We ran r2SCAN meta-GGA on MnAu3 (I4/mmm) and found that its DOS within ~0.2 eV of E_F is 0.350 states/eV per atom, its average Fermi velocity is 9.050 10⁵ m/s, its spin polarisation near the Fermi level is -21.63 %, its G_Hill is 29.24 GPa, its aggregate Young's modulus Y (VRH) is 81.96 GPa and its elastic stiffness constant C11 is 159.4 GPa.